First-principles data

DFT-r2SCAN gives Zn at the Σ5 symmetric tilt grain boundary on the (210) plane with [001] tilt axis in fcc Rh (preferred segregation site, areal solute density 1/0.81 nm⁻²) a distance from the Zn solute to the nearest Rh atom of 2.38 Å, a Bader partial charge of the Zn impurity atom of 0.45 e and a Voronoi atomic volume of segregated Zn of 14.4 Å³.